Calculations on BH2 adsorbed on the Ru(10-15) surface with 1.8 preadsorbed acetylacetonate ligands per nm² (1.69 nm² cell, acac: acetylacetonate) with rev-vdW-DF2 (remark: this method missed its lab check on clean surfaces; the clean surface's cell may differ in width) yield a change in adsorption energy relative to the clean surface (positive = weaker binding) of -0.35 eV.